r²SCAN predicts that V_O–P_Ge in hexagonal germanium oxide (net charge -1 e) (remark: such values missed their lab check) has an initial-state O 1s core-level shift ΔEB with respect to the perfect crystal for the atom at 4.1 Å from the defect centre of -1.78 eV, an initial-state O 1s core-level shift ΔEB with respect to the perfect crystal for the atom at 4.3 Å from the defect centre of -0.47 eV, an initial-state ΔEB(O 1s), defective minus perfect crystal, for a single atom 4.5 Å from the defect centre (lower signed value of 2 site types there) of -1.84 eV, an initial-state chemical shift of the oxygen 1s binding energy, referenced to the perfect lattice, for the atom with the higher value of 2 distinct kinds lying 4.5 Å from the centre of the defect of -0.71 eV, an initial-state O 1s core-level shift ΔEB with respect to the perfect crystal for the atom at 4.6 Å from the defect centre of -0.64 eV and an initial-state Ge 2p BE shift vs. the perfect crystal (avg. of 2 atoms, 5.3 Å from defect center) of -0.97 eV. r²SCAN predicts that an extra Ir atom in phosphosilicate glass with one P to eight Si (charge 0, mean over cells) (remark: the glass is a bond-switching model) has a Bader atomic charge of Ir at the migration starting point of 0.10 e, a total magnetic moment in the initial state of migration of 1 μB, a nearest-neighbor distance of Ir in the initial state of migration of 1.95 angstrom and a strain energy of the glass in the initial state of migration of 5.06 eV. PBE0-D3(BJ)//ωB97X-D3(BJ) predicts that the gas-phase ligand exchange NiCl2 + SiH3N(CH3)2 → Ni(N(CH3)2)Cl + SiH3Cl (remark: not checked against measurements; the saddle lies below the separated products) has a ΔH‡ (298 K, triplet path, vs. separated reactants) of -2.4 kJ mol⁻¹. DD-r2SCAN predicts that Al_Si–Al_Si in hafnon (hafnium orthosilicate) (lowest-energy configuration for each charge state) (remark: the pair may not be bound; not checked against measurements) has a relaxation volume at charge -2, Fermi level at the top of the valence band of 10.6 Å3, a relaxation volume for q = -2, EF at the CBM of 2.8 Å3, a formation energy shift per percent of tensile biaxial (001) strain, q = -2, at EF = EV of -86 meV/%, a rate of change of the formation energy with uniaxial-stress tensile strain along [100], q = -2, Fermi energy at the valence band edge, lowest value over orientations of -41 meV/% and an upper limit over orientations of the formation energy vs. tensile strain slope, uniaxial stress along [100], charge -2, Fermi energy at the valence band edge of -40 meV/%. rev-vdW-DF2//r2SCAN+rVV10 predicts that the reaction Ge2H6(g) + H* → GeH3* + GeH4(g) (exchange with a surface group; the molecule's Ge atom gives one of its own H atoms to the leaving group, and takes the surface's) at a surface Sn atom next to Ge on H-terminated Ge(001)-(2×1) (lateral cell area of 2.56 nm²) (remark: not checked against measurements) has a reactant adsorption energy (negative if bound) of -0.31 eV and an energy of reaction from isolated reactants to isolated products, at the best site identified of -0.40 eV. r²SCAN predicts that Si_N–Mg_Si in β-trisilicon tetranitride (nitrogen site having 3 silicon neighbours, mean distance 1.73 Å, excess of spin-up over spin-down worth 1 μB at charge +2 and 0 μB at charge +1, charge +2 relaxed to a metastable form) (remark: such values missed their lab check) has a lattice relaxation energy in charge state +2, starting from the relaxed structure of charge state +1 of 1.06 eV, a Huang–Rhys S of the final charge state +2 after a vertical transition at the geometry of charge state +1 of 17, an effective mode energy in charge state +2, one-dimensional +2/+1 configuration coordinate of 54 meV, a lattice relaxation energy in charge state +1, starting from the relaxed structure of charge state +2 of 1.17 eV, a Huang–Rhys S of the final charge state +1 after a vertical transition at the geometry of charge state +2 of 21 and an effective mode energy in charge state +1, one-dimensional +2/+1 configuration coordinate of 50 meV. r2SCAN ΔSCF on r2SCAN+rVV10 geometries predicts that a C atom (in a molecule with no bond to the surface; bonded to 2 H and 2 C) of intact adsorbed Si(nPr)(OMe)3 on α-cristobalite SiO2(101) with 2.4 OSiMe3 and 2.4 OH per nm² (coverage 0.61 per nm²) (remark: its lab check passed, but had no case like this; one of several forms of this termination) has a BE(C 1s) relative to E_vac of the surface prior to adsorption (single-line experimental calibration) of 290.22 eV. HSE06 predicts that a Zn vacancy with added H near the interface of amorphous Al2O3 on ZnO(11-20) (depth in ZnO = 2.3 Å, relative to interface 1) (remark: one site in one model; the defect moves or rebonds away from this site; not checked against measurements) has an Eb,H (positive if bound) w.r.t. interstitial H 5.5 Å into ZnO at EF = EV(ZnO) of 0.77 eV. rev-vdW-DF2 gives CHCHCCHC adsorbed on Al-terminated NiAl(100) a net Bader charge of the adsorbate of -3.58 e, a work function shift on adsorption at 1 adsorbate per 1.0 nm² of -0.17 eV and a highest-frequency harmonic mode of the adsorbate of 2986 cm^-1. transition-state theory with Eckart tunneling on ωB97M-V//ωB97X-D3(BJ) gives the exchange reaction SiF4(g) + BCl3(g) → SiClF3(g) + BCl2F(g) (remark: not checked against measurements) a log₁₀ reaction probability per collision (100 °C, high-pressure limit) of -20.1, a log₁₀ reaction probability per collision (200 °C, high-pressure limit) of -16.8, a log₁₀ reaction probability per collision (300 °C, high-pressure limit) of -14.7 and a log₁₀ reaction probability per collision (400 °C, high-pressure limit) of -13.1. HSE06-D3(BJ)//r2SCAN+rVV10 gives the reaction SiH2I2(g) → SiH2I* + I* (dissociative adsorption; SiH2I goes to the Si rest atom and I to the Si adatom) at an adatom and the nearest rest atom (bare Si and bare Si) on clean Si(111)-2×2 with adatoms (1.54 nm² cell) (remark: not checked against measurements) a reactant adsorption energy (negative if bound) of -0.92 eV and a product energy referenced to the separated reactants of -2.85 eV. HSE06 predicts that Rh on Si's site in 4H-SiC [P63mc] (4H polytype, charge 0, spin 1/2, on the hexagonal site of Si, about Cs symmetry, nucleus: Si with 4 C at 1.86 to 1.88 Å, 3.12 Å from the atom with the most spin) has a N↑ − N↓ in the atom's Voronoi cell of 0.025 electrons, an integrated s spin density inside the atomic PAW sphere of 0.002 electrons, an integrated p spin density inside the atomic PAW sphere of 0.002 electrons and a d contribution to the site's PAW-sphere spin magnetisation of 0.007 electrons. GGA-PBEsol predicts that Ge diffusion along the coincidence interface of Cu(111) with Ti-terminated TiN(111) (matched at 4:3 surface cells, rotated by 30°, TiN strained by -2.4% and -2.4%) (remark: the same calculation in r2SCAN missed its lab check; an idealized interface) has an Em(Ge_Cu–V_Cu) along [-101] of 0.78 eV and an Em(Ge_Cu–V_Cu) along [1-21] of 0.78 eV. r²SCAN gives F_i–Mg_Ga in gallium(III) nitride (charge 0, Cs symmetry, local vibrational mode: the 4th highest of 6, shared by the defect's F and Mg, in a phonon gap) (remark: its lab check passed, but had no case like this) a change in harmonic vibrational wavenumber when magnesium-26 replaces magnesium-24 in the defect center of -7.7 cm^-1 and a harmonic wavenumber shift Δν for ¹⁵N-for-¹⁴N substitution at one nitrogen atom 1.50 Å from the defect's fluorine of -5.2 cm^-1. DD-RSH-CAM predicts that the point defect Rh_In in InAl3P4 [P-43m, no. 215] (alloy with an ordered atomic arrangement) has a r_min(Rh–P), charge state q = -1 of 2.38 angstrom, a Rh displacement from the ideal lattice site, charge state -1 of 0.00 angstrom, a r_min(Rh–P), charge state q = -2 of 2.35 angstrom and a Rh displacement from the ideal lattice site, charge state -2 of 0.18 angstrom. r2SCAN+rVV10 predicts that an unsupported (100) nanosheet comprising 6 cationic layers of c-HfO2 (Fm-3m) (2 H2O adsorbed on each surface per 25 Å² cell) (remark: not checked against measurements; the film left that phase as it relaxed, and what it became depends on the search; sensitive to the arrangement of H) has a layer-resolved ECoN, cation layer 1 from the higher-E_vac surface of 6.8, a layer-resolved ECoN, cation layer 2 from the higher-E_vac surface of 6.8, a layer-resolved ECoN, cation layer 3 from the higher-E_vac surface of 6.8, a layer-resolved ECoN, cation layer 4 from the higher-E_vac surface of 6.8, a layer-resolved ECoN, cation layer 5 from the higher-E_vac surface of 6.7 and a layer-resolved ECoN, cation layer 6 from the higher-E_vac surface of 6.5.